At the r2SCAN+rVV10 level, MnFeSi2 (space group Fm-3m) shows a mean density of states in a window of roughly ±0.4 eV centred on EF of 0.708 states/eV per atom. According to LDA, the point defect In_Ge in tetragonal titanium germanide (Ti2Ge) (space group I4/mcm, no. 140) (1/8 substitution) has a mean density of states in a window of roughly ±0.4 eV centred on EF of 0.803 states/eV per atom. According to HSE, tetragonal Ag1 Cu2 Sb1 Te4 (space group I-42m, no. 121) has a mean density of states in a window of roughly ±0.4 eV centred on EF of 0.061 states/eV per atom. According to GGA-PBEsol, the point defect Va_Y^× (site 1 of 2) in monoclinic yttrium gallium telluride (Y6GaTe5) (space group C2/m, no. 12) (supercell of 36 atoms) has a mean density of states in a window of roughly ±0.4 eV centred on EF of 0.384 states/eV per atom. At the HSE level, Li substituting for Rh in Nb3Rh (space group Pm-3n) (1 in 8) shows a mean density of states in a window of roughly ±0.4 eV centred on EF of 0.603 states/eV per atom. According to rev-vdW-DF2, the point defect Cu_Ga^× (5-fold site) in tetragonal Y-Pd-Cu-Ga compound Y2Pd4CuGa3 (space group P-4m2, no. 115) (supercell of 40 atoms) has a mean density of states in a window of roughly ±0.4 eV centred on EF of 0.514 states/eV per atom. At the BEEF-vdW level, the point defect I_Te (next to 1 Bi and 5 Sn) in tetragonal tin bismuth telluride (Sn4BiTe5) (space group I4/m, no. 87) (1/15 substitution) shows a mean density of states in a window of roughly ±0.4 eV centred on EF of 0.460 states/eV per atom. According to HISS, orthorhombic W-Cr-Fe compound WCrFe (space group Imma, no. 74) (remark: doubtful: the cells may differ in a second way, such as a distortion that only some of them made, so their differences needn't come from the stated change) has a mean density of states in a window of roughly ±0.4 eV centred on EF of 0.559 states/eV per atom. According to HISS, monoclinic Ir15 Sb1 Si20 (space group Cm, no. 8) has a mean density of states in a window of roughly ±0.4 eV centred on EF of 0.135 states/eV per atom. At the HSE level, CaAg (space group Pm-3m) shows a mean density of states in a window of roughly ±0.4 eV centred on EF of 0.578 states/eV per atom. At the v2-sregTM level, the point defect Mg_Y^× in rhombohedral Sr-Mg-Y compound SrMg9Y2 (space group R-3m, no. 166) (supercell of 48 atoms) shows a mean density of states in a window of roughly ±0.4 eV centred on EF of 0.761 states/eV per atom. At the LDA level, monoclinic Al2 In2 N3 Sb1 (space group Pm, no. 6) shows a mean density of states in a window of roughly ±0.4 eV centred on EF of 0.156 states/eV per atom. At the r2SCAN+SOC level, a neutral Ca vacancy in Ca2Ir2Al3 (space group C2/m) (28-atom cell) shows a mean density of states in a window of roughly ±0.4 eV centred on EF of 0.464 states/eV per atom. According to HSE, Cd substituting for In (9-fold site) in AgIn5 (space group I4/mcm) (1 in 20) has a mean density of states in a window of roughly ±0.4 eV centred on EF of 0.315 states/eV per atom. According to SCAN+rVV10, Ti2Fe4AlGa (space group Pmma) (remark: doubtful: the cells may be in different spin or electronic states, so their differences needn't come from the stated change) has a mean density of states in a window of roughly ±0.4 eV centred on EF of 0.594 states/eV per atom, a spin polarization around the Fermi energy of -22.88 % and a largest atomic spin magnetic moment of 1.623 Bohr magnetons. At the r²SCAN level, the point defect Va_Ru^× in tetragonal Ru-Pt-Ni-Al compound RuPtNi2Al4 (space group P4mm, no. 99) (supercell of 32 atoms) shows a mean density of states in a window of roughly ±0.4 eV centred on EF of 0.390 states/eV per atom. According to WC, Cu substituting for Co in Fe6Co2PdNi3 (space group P2/m) (1 in 4) has a mean density of states in a window of roughly ±0.4 eV centred on EF of 0.866 states/eV per atom, a spin polarization around the Fermi energy of -43.66 %, a total magnetization of the cell of 40.58 Bohr magnetons and a largest atomic spin magnetic moment of 2.643 Bohr magnetons. At the HSE level, N substituting for C (next to 3 Si and 1 Ta) in TaTi2SiC4 (space group P3m1) (1 in 16) shows a mean density of states in a window of roughly ±0.4 eV centred on EF of 0.139 states/eV per atom. According to r²SCAN, Ga substituting for Au (site 4 of 4) in Au9CuIn2 (space group P4/mmm) (1 in 18) has a mean density of states in a window of roughly ±0.4 eV centred on EF of 0.278 states/eV per atom. According to r2SCAN+SOC, the point defect Va_S^× in rhombohedral C1 Hf1 S1 Zr1 (space group R3m, no. 160) (supercell of 28 atoms) has a mean density of states in a window of roughly ±0.4 eV centred on EF of 0.217 states/eV per atom. According to r2SCAN+SOC, rhombohedral Ti-Mo-Pt-Al compound Ti3Mo3PtAl (space group R3, no. 146) has a mean density of states in a window of roughly ±0.4 eV centred on EF of 0.870 states/eV per atom. At the MS-B86bl level, monoclinic Ca-Au-Zn compound Ca3Au2Zn9 (space group C2/m, no. 12) shows a mean density of states in a window of roughly ±0.4 eV centred on EF of 0.375 states/eV per atom. At the HSE level, orthorhombic V-Mo-Ru compound V3MoRu12 (space group Imm2, no. 44) (remark: doubtful: the cells may differ in a second way, such as a distortion that only some of them made, so their differences needn't come from the stated change) shows a mean density of states in a window of roughly ±0.4 eV centred on EF of 0.853 states/eV per atom. At the GGA-PBEsol level, Nb substituting for V (site 2 of 4) in HfTa3V4C8 (space group Pm) (1 in 8) shows a mean density of states in a window of roughly ±0.4 eV centred on EF of 0.409 states/eV per atom. According to GGA-PBEsol, tetragonal Mg-In-Ga compound MgIn4Ga4 (space group I4/mmm, no. 139) has a mean density of states in a window of roughly ±0.4 eV centred on EF of 0.399 states/eV per atom. According to MS0, Ga substituting for Ni in NiCo2S4 (space group I41/amd) (1 in 4) has a mean density of states in a window of roughly ±0.4 eV centred on EF of 0.497 states/eV per atom. According to HSE, Nb substituting for Sc in Sc2ZnAl3 (space group R-3m) (1 in 8) has a mean density of states in a window of roughly ±0.4 eV centred on EF of 0.491 states/eV per atom. At the GGA-PBEsol level, tetragonal Ag2 As1 S4 Zn1 (space group I-4, no. 82) shows a mean density of states in a window of roughly ±0.4 eV centred on EF of 0.302 states/eV per atom. According to MS0, the point defect Ga_Si (site 1 of 2) in trigonal C4 Hf1 Si2 W1 (space group P3m1, no. 156) (1/8 substitution) has a mean density of states in a window of roughly ±0.4 eV centred on EF of 0.315 states/eV per atom. According to r2SCAN+rVV10, the point defect Pd_Rh (14-fold site) in rhombohedral Sc-Rh-Pt compound Sc3RhPt3 (space group R-3, no. 148) (1/4 substitution) has a mean density of states in a window of roughly ±0.4 eV centred on EF of 0.469 states/eV per atom. At the r2SCAN+SOC level, vanadium on the Ti site in 211 MAX phase Ti2AlC (1/16 substitution) shows a mean density of states in a window of roughly ±0.4 eV centred on EF of 0.372 states/eV per atom. According to LDA, orthorhombic scandium tin selenide (Sc4SnSe3) (space group Cmmm, no. 65) has a mean density of states in a window of roughly ±0.4 eV centred on EF of 0.490 states/eV per atom.